Simulation summary

| Compound | Space group | Functional | Result |
|---|---|---|---|
| As2Se3 | P-1, #2 | r2SCAN+rVV10 | electron effective mass along a direction 12° from [001] 0.32 m_0; electron effective mass along an axis tilted 24 degrees from [111] 0.81 m_0; electron effective mass along an axis tilted 24 degrees from [1−10] 2.2 m_0 |
| C15H15FN4O4 | P-1, #2 | r2SCAN+rVV10 | electron effective mass along an axis tilted 23 degrees from [111] 2.1 m_0; electron effective mass along a direction 11° from [001] 3.8 m_0; electron effective mass along an axis tilted 8 degrees from [1−10] 5.2 m_0 |
| C4H12FeN10S4 | P-1 | r2SCAN+rVV10 | m_e* along [10−1] 0.70 m_0; electron effective mass along an axis tilted 7 degrees from [110] 7.3 m_0 |
| Cs2MnTe2 | Ibam | r2SCAN+rVV10 | electron effective mass along the c axis 0.73 m_0; electron effective mass along b 1.4 m_0; effective electron mass in the a direction 1.8 m_0 |
| AlK3Te3 | P21/c, #14 | r2SCAN+rVV10 | electron effective mass along b 0.63 m_0; electron effective mass at 16° from the normal to the ab plane 0.78 m_0; effective electron mass at 16° to the a direction 2.4 m_0 |
| CuGe4O12Y2 | P-1, #2 | r2SCAN | electron effective mass along an axis tilted 11 degrees from [1−10] 4.1 m_0; electron effective mass at 6° from the normal to the ab plane 11 m_0; electron effective mass along an axis tilted 12 degrees from [110] 33 m_0 |
| wulfenite (PbMoO4) | I41/a | r2SCAN | m_n* parallel to the (001) plane 0.80 m_0; electron effective mass along the c axis 18 m_0 |
| Al2O6U | C2/m, #12 | r2SCAN | electron effective mass along b 2.7 m_0; m_e* at 19° from the (100) plane normal 45 m_0 |